Simulation summary

r2SCAN with HSE06 band edges predicts that a LuZr gate on Al2O3 (remark: a learned potential made the glass; doubtful) has a hole injection barrier of 4.90 eV. r2SCAN with HSE06 band edges predicts that a Mo3Ir gate on ZrO2 (remark: a learned potential made the glass; doubtful) has a hole injection barrier of 3.87 eV. r2SCAN with HSE06 band edges gives Hf3Sb on amorphous Al2O3 (remark: a learned potential made the glass; doubtful) a hole injection barrier of 4.63 eV. r2SCAN with HSE06 band edges gives AlGa on amorphous SiO2 (remark: a learned potential made the glass; doubtful) a hole injection barrier of 5.18 eV. r2SCAN+rVV10 with HSE06 band edges predicts that tetragonal TiAl(001) deposited on cubic PbSe(100) (remark: this method failed a lab check: a barrier's change between two metals on one substrate) has a hole injection barrier of 0.139 eV. r2SCAN with HSE06 band edges gives PtZr on amorphous Al2O3 (remark: a learned potential made the glass; doubtful) a hole injection barrier of 4.45 eV. r2SCAN with HSE06 band edges predicts that a TiZn gate on HfO2 (remark: a learned potential made the glass; doubtful) has a hole injection barrier of 4.17 eV. r2SCAN with hybrid band edges gives Al0.6Y0.4O1.5 on GaN (remark: a learned potential made the glass) a ΔEv (barrier for holes) of 1.44 eV. r2SCAN+rVV10 with HSE06 band edges gives hexagonal Re(10-10) deposited on orthorhombic PdSe2(001) (remark: this method failed a lab check: a barrier's change between two metals on one substrate) a hole injection barrier of 0.340 eV. r2SCAN+rVV10 with HSE06 band edges predicts that Pm-3m CoGa(110) on Fm-3m PbS(100) (remark: this method failed a lab check: a barrier's change between two metals on one substrate) has a hole injection barrier of 0.879 eV. r2SCAN with HSE06 band edges predicts that a Mo3Sn gate on SiO2 (remark: a learned potential made the glass; doubtful) has a hole injection barrier of 5.14 eV. r2SCAN+rVV10 with HSE06 band edges gives α-Co2Si(101) deposited on cubic PbSe(111) (remark: this method failed a lab check: a barrier's change between two metals on one substrate) a hole injection barrier of 0.653 eV.